DFT results

a-InGaZnO4 (cooling rate 3 K/ps), O atom (bonded to 1 In and 2 Ga; 3.52 Å from the defect) at an O vacancy holding one H (charge -1; as H on metal; the missing O was bonded to 2 In and 1 Zn; nearest metals Zn at 1.4 Å, Ga at 1.5 Å, In at 2.4 Å, Zn at 2.9 Å and Zn at 3.5 Å) by HSE06 on r2SCAN geometries (remark: such values missed their lab check; a learned potential made the glass; metals trap two of the electrons, and in HSE06 such forms are almost never as stable as charge +1) → oxygen-17 quadrupolar coupling C_Q 6.03 MHz